Lu+Ta co-substituted Hf0.5Zr0.5O2 with the tetragonal P42/nmc structure (cation-site fractions: 6.25% Lu, 6.25% Ta), fully relaxed, single Hf14Zr14Lu2Ta2O64 SQS
functional: LDA
remark: not checked against measurements
⟨ε_∞⟩: 5.41